| Formula | System | Method | Remark | Stable charge state across the 4H-SiC band gap [e] |
|---|---|---|---|---|
| near-interfacial O_i defect in the Al2O3-on-4H-SiC(0001) structure | 5.2 Å into a-Al2O3 from interface 2 (C-face 4H-SiC(000-1)/Al2O3), coordinated by 2 Al in charge state 0, by 3 Al in charge state -2 | TASK | one site in one model; shallow levels aren't counted; its depth differs with its charge | -2 |
| polar-face SiO2/4H-SiC structure with one Si atom near the interface replaced by C | a-SiO2/4H-SiC(0001) Si-face, interface 1, 1.7 Å into the a-SiO2, site bonded to 4 O | HISS | one site in one model; shallow levels aren't counted | 0.00 |